DFT results

We ran the study of doping limits (r²SCAN, against HSE06's band edges) on orthorhombic PtLi2S2 (Cmc21) and found that its E_F − E_V at the p-type doping limit is -0.12 eV, its n-type Fermi-level pinning position below the conduction band edge is 0.84 eV and its lower of the two doping limits, each measured into the gap from its band edge is -0.12 eV.
We ran r2SCAN meta-GGA on a monoclinic TiAl23GdSi5O48(20-1) slab (Pm) and found that its specific surface energy is 1.30 J/m².
We ran r2SCAN meta-GGA on rhombohedral TiAlN2 (R-3m) and found that its volume is 8.9 Å³ per atom.
We ran DD-r²SCANH with spin-orbit coupling on trigonal ordered Ge0.75Si0.25O2 (P3121) and found that its DD-r²SCANH direct–fundamental gap difference E_g,dir − E_g is 0.03 eV.